{"formula": "magnesium metatitanate (MgTiO₃)", "sg": "R32, no. 155", "case": "12% unlike-species pairs, R32 ordering", "xc": "PBE0", "remark": "doubtful: it includes the strain energy of another functional's geometry", "E − E(R-3 order, 25% unlike pairs) [meV per atom]": 189.4}
{"formula": "MgGeO3", "sg": "R-3", "case": "R-3 order with 62% unlike pairs", "xc": "rigid-ion Morse (force field)", "E − E(R-3 order, 25% unlike pairs) [meV per atom]": 157.2}